Formula  Space group  Case  Functional  Remark  Result
(100) Ag2 Ge1 S1 Se2 surface  Cmc2₁, no. 36  12.1 Å slab  DFT (LDA)  -  electron affinity 5.0 eV
Mg2Hg3Zn2Te7  P1  In substituting for Zn (site 1 of 2), 1 in 4  DFT-HSE06  -  computed largest gap near EF 0.960 eV; computed energy separation between the highest filled and lowest empty states 0.000 eV
Sb6 Y5 Zr1  C2/m, no. 12  -  DFT (LDA)  -  mean density of states in a window of roughly ±0.4 eV centred on EF 0.299 states/eV per atom
HfTiMoSi6  P2  neutral Si-on-Ti antisite, 36-atom cell, from the pure elements  r2SCAN+SOC  doubtful: it includes the strain energy of another functional's geometry  defect formation energy 4.7 eV